Calculations on monoclinic S4SrTlV in P21/m with r2SCAN+rVV10 yield a Bader volume averaged over Tl sites of 30.1 Å3, a Bader volume averaged over Sr sites of 18.8 Å3, a Bader volume averaged over V sites of 9.4 Å3 and a Bader volume averaged over S sites of 30.8 Å3. Calculations on cubic Be5Ir in F-43m with r2SCAN meta-GGA yield a Bader volume averaged over Ir sites of 32.4 Å3 and a Bader volume averaged over Be sites of 2.1 Å3. With r2SCAN meta-GGA, we obtain for orthorhombic aluminium oxyfluoride in Pnma a Bader volume averaged over Al sites of 3.3 Å3, a Bader volume averaged over O sites of 14.6 Å3 and a Bader volume averaged over F sites of 12.9 Å3. Calculations on monoclinic I4InTlZn in P21/m with r2SCAN+rVV10 yield a Bader volume averaged over Tl sites of 32.6 Å3, a Bader volume averaged over Zn sites of 15.0 Å3, a Bader volume averaged over In sites of 31.9 Å3 and a Bader volume averaged over I sites of 47.0 Å3. With r2SCAN meta-GGA, we obtain for rhombohedral Co3Ga2Nb2 in R3m a Bader volume averaged over Nb sites of 14.0 Å3, a Bader volume averaged over Co sites of 13.6 Å3 and a Bader volume averaged over Ga sites of 14.5 Å3. With r2SCAN meta-GGA, we obtain for monoclinic IrZn4 in C2/c a Bader volume averaged over Ir sites of 20.1 Å3 and a Bader volume averaged over Zn sites of 12.2 Å3. With r2SCAN meta-GGA, we obtain for cubic Cu2NTa4 in Fd-3m a Bader volume averaged over Ta sites of 15.1 Å3, a Bader volume averaged over Cu sites of 13.8 Å3 and a Bader volume averaged over N sites of 10.1 Å3. With r2SCAN meta-GGA, we obtain for Hf3RuAl3Si2 in P-62m a Bader volume averaged over Hf sites of 14.7 Å3, a Bader volume averaged over Ru sites of 30.6 Å3, a Bader volume averaged over Al sites of 7.7 Å3 and a Bader volume averaged over Si sites of 25.2 Å3. With r2SCAN+rVV10, we obtain for trigonal AuBiSe in P3m1 a Bader volume averaged over Bi sites of 24.3 Å3, a Bader volume averaged over Au sites of 23.2 Å3 and a Bader volume averaged over Se sites of 24.7 Å3. With r2SCAN+rVV10, we obtain for orthorhombic Ba2CaCl6 in Immm a Bader volume averaged over Ba sites of 26.0 Å3, a Bader volume averaged over Ca sites of 14.1 Å3 and a Bader volume averaged over Cl sites of 32.1 Å3. Calculations on Gd3FeO6 in Cmc21 with r2SCAN+U yield a Bader volume averaged over Gd sites of 14.5 Å3, a Bader volume averaged over Fe sites of 10.2 Å3 and a Bader volume averaged over O sites of 14.2 Å3. Calculations on rhombohedral AlCa2Rh in R3m with r2SCAN+rVV10 yield a Bader volume averaged over Ca sites of 25.8 Å3, a Bader volume averaged over Rh sites of 46.5 Å3 and a Bader volume averaged over Al sites of 15.5 Å3.